Computed values

DFT-r2SCAN predicts that Mg$_{2}$SrBa$_{3}$Si$_{4}$O$_{14}$ [Cm] has a rms displacement along one axis at 298 K (Ba) of 0.085 Å, a rms displacement along one axis at 298 K (Sr) of 0.088 Å, a rms displacement along one axis at 298 K (Mg) of 0.079 Å, a rms displacement along one axis at 298 K (Si) of 0.071 Å and a rms displacement along one axis at 298 K (O) of 0.094 Å.
r2SCAN+rVV10 gives Cd$_{2}$HgTe$_{2}$Se [Cmc2$_{1}$] a mean on site force constant (Hg) of 63 N/m, a mean on site force constant (Cd) of 79 N/m, a mean on site force constant (Te) of 105 N/m and a mean on site force constant (Se) of 109 N/m.
r2SCAN+rVV10 gives Ni2In-type rubidium sulfide [P6$_{3}$/mmc] (remark: without LO-TO splitting) a highest zone-center phonon frequency of 182 cm⁻¹.
DFT-r2SCAN gives V5S6 [P-31c] (at 300 K) a lattice thermal conductivity of 9.9 W/(m K), an isotopically pure lattice thermal conductivity of 9.9 W/(m K), a lattice thermal conductivity in 100 nm grains of 5.9 W/(m K), a lattice thermal diffusivity of 4.4 mm²/s, an isochoric heat capacity of 2.24 MJ/(m³ K) and a heat capacity weighted anharmonic linewidth percent of frequency of 0.81.
r2SCAN and HSE06 predicts that HfPd$_{2}$F$_{8}$ [C2/m] has a highest polar longitudinal frequency of 603 cm-1.
r2SCAN+U predicts that SrMn(SeO4)2 [R-3] has a rms displacement along one axis at 298 K (Sr) of 0.131 Å, a rms displacement along one axis at 298 K (Mn) of 0.099 Å, a rms displacement along one axis at 298 K (Se) of 0.088 Å and a rms displacement along one axis at 298 K (O) of 0.120 Å.
DFT-r2SCAN gives Ru$_{3}$Ta [P$\bar{6}$m2] a thermal expansion at 300 K (a) of 11.3 ppm/K, a thermal expansion at 300 K (b) of 11.3 ppm/K and a thermal expansion at 300 K (c) of -3.5 ppm/K.
DFT-r2SCAN gives La4Cu6MnS10 [P-1] a rms displacement along one axis at 0 K (La) of 0.036 Å, a rms displacement along one axis at 0 K (Cu) of 0.053 Å, a rms displacement along one axis at 0 K (Mn) of 0.058 Å and a rms displacement along one axis at 0 K (S) of 0.051 Å.